Formula & System & Functional & Remark & Result \\
\hline
conversion of adsorbed CHCHCCHCH and adsorbed oxygen into adsorbed CHCHCCHC and adsorbed OH on Rh(100) & - & harmonic transition-state theory on rev-vdW-DF2 & this method missed its lab check on barriers & log10 of the forward rate constant in s⁻¹ at 200 °C, per site at unit coverages 5.5; log10 of the forward rate constant in s⁻¹ at 300 °C, per site at unit coverages 6.7; log10 of the forward rate constant in s⁻¹ at 400 °C, per site at unit coverages 7.6; base-10 logarithm of the per-site reverse rate constant in s⁻¹ at 300 °C and unit coverages 9.8 \\
CH₃CO* dissociation into CH₃* and CO* on Ir(100) & - & harmonic transition-state theory on optB88-vdW//rev-vdW-DF2 & the same calculation in rev-vdW-DF2 missed its lab check on barriers & log10 k_fwd (s⁻¹) at 200 °C -0.3; log10 k_fwd (s⁻¹) at 300 °C 2.1; log10 k_fwd (s⁻¹) at 400 °C 3.8; base-10 logarithm of the per-site reverse rate constant in s⁻¹ at 300 °C and unit coverages -3.8 \\
reaction chd* → cyclo[CH2CHCHCHCHCH]* + H* on Mo(110) precovered with 1.1 PhMe per nm² & 1.75 nm² cell, chd: 1,3-cyclohexadiene & harmonic transition-state theory on rev-vdW-DF2 & this method missed its lab check on clean surfaces' barriers; may be too fast, as any rise to the separated fragments isn't counted & log10 k_fwd (s⁻¹) at 200 °C 11.1; log10 k_fwd (s⁻¹) at 300 °C 11.5; log10 k_fwd (s⁻¹) at 400 °C 11.8 \\